Simulation summary

Within PET-OMat-S (machine-learned potential), the (100) surface of HfMoN2 (Pnma) (8.1 Å film) (remark: doubtful: the cell's symmetry or starting geometry may have kept it from a lower structure) is found to have a surface formation energy of 2.7 J/m2.